rev-vdW-DF2 run on reaction Ru(PhEt)(chd)* + O* → Ru(chd)* + cyclo[C(CH2CH3)(O)CHCHCHCHCH]* on Ru(0001), PhEt: ethylbenzene, chd: 1,3-cyclohexadiene (remark: this method missed its lab check; the path may rise further; only an estimate, as no saddle converged) finished: activation barrier from reactants adsorbed at infinite separation = 2.22 eV